pseudomorphic Pd on Zn(0001) by RPBE (remark: the same calculation in r2SCAN+rVV10 missed its lab check on wetting) → binding energy per atom of the first monolayer against free atoms (positive if bound) 3.09 eV, energy per atom to bury the first monolayer under the substrate's top layer -0.41 eV
coherent epitaxial Nb layer on clean TaC(100) by DFT-PBEsol (remark: the same calculation in r2SCAN+rVV10 missed its lab check on wetting; the program warned about an electronic state) → binding energy per atom of the first monolayer against free atoms (positive if bound) 7.19 eV
coherently strained Pt on Rh(111) by DFT-PBEsol (remark: the same calculation in r2SCAN+rVV10 missed its lab check on wetting; the program warned about an electronic state) → binding energy per atom of the first monolayer against free atoms (positive if bound) 6.79 eV
coherently strained V on Rh(100) by DFT-PBEsol (remark: the same calculation in r2SCAN+rVV10 missed its lab check on wetting; the program warned about an electronic state) → binding energy per atom of the first monolayer against free atoms (positive if bound) 6.09 eV
pseudomorphic V on Ir(111) by DFT-PBEsol (remark: the same calculation in r2SCAN+rVV10 missed its lab check on wetting; the program warned about an electronic state) → binding energy per atom of the first monolayer against free atoms (positive if bound) 6.18 eV
coherently strained Pd on V(100) by r2SCAN+rVV10 (remark: this method missed its lab check on wetting; the slab's magnetism may be an artefact) → binding energy per atom of the first monolayer against free atoms (positive if bound) 5.58 eV, energy per atom to bury the first monolayer under the substrate's top layer 0.67 eV
pseudomorphic Nb on bare MgO(100) by DFT-PBEsol (remark: the same calculation in r2SCAN+rVV10 missed its lab check on wetting; the program warned about an electronic state) → binding energy per atom of the first monolayer against free atoms (positive if bound) 5.56 eV
coherently strained Nb on Ag(110) by rev-vdW-DF2 (remark: the same calculation in r2SCAN+rVV10 missed its lab check on wetting; the program warned about an electronic state) → binding energy per atom of the first monolayer against free atoms (positive if bound) 5.31 eV
pseudomorphic Ni on bare WC(0001), ending in W by rev-vdW-DF2 (remark: the same calculation in r2SCAN+rVV10 missed its lab check on wetting; the program warned about an electronic state) → binding energy per atom of the first monolayer against free atoms (positive if bound) 5.20 eV
pseudomorphic Pb on monolayer WS2 by DFT-PBEsol (remark: the same calculation in r2SCAN+rVV10 missed its lab check on wetting; the program warned about an electronic state) → binding energy per atom of the first monolayer against free atoms (positive if bound) 2.78 eV
coherent epitaxial V layer on clean TiN(100) by rev-vdW-DF2 (remark: the same calculation in r2SCAN+rVV10 missed its lab check on wetting; the program warned about an electronic state) → binding energy per atom of the first monolayer against free atoms (positive if bound) 4.45 eV
coherently strained Co on Ir(100) by r2SCAN+rVV10 (remark: this method missed its lab check on wetting) → binding energy per atom of the first monolayer against free atoms (positive if bound) 5.18 eV, energy per atom to bury the first monolayer under the substrate's top layer 0.37 eV
epitaxial Cu film lattice-matched in plane to fcc Co(111) by r2SCAN+rVV10 in VASP (remark: this method missed its lab check on wetting) → binding energy per atom of the first monolayer against free atoms (positive if bound) 4.23 eV, energy per atom to bury the first monolayer under the substrate's top layer 0.42 eV
coherently strained Ni on V(110) by rev-vdW-DF2 (remark: the same calculation in r2SCAN+rVV10 missed its lab check on wetting; the program warned about an electronic state) → binding energy per atom of the first monolayer against free atoms (positive if bound) 5.35 eV
coherently strained Co on Nb(110) by r2SCAN+rVV10 (remark: this method missed its lab check on wetting) → binding energy per atom of the first monolayer against free atoms (positive if bound) 4.65 eV, energy per atom to bury the first monolayer under the substrate's top layer 0.23 eV
coherently strained Pd on Rh(110) by r2SCAN+rVV10 (remark: this method missed its lab check on wetting; the slab's magnetism may be an artefact) → binding energy per atom of the first monolayer against free atoms (positive if bound) 4.77 eV, energy per atom to bury the first monolayer under the substrate's top layer 0.56 eV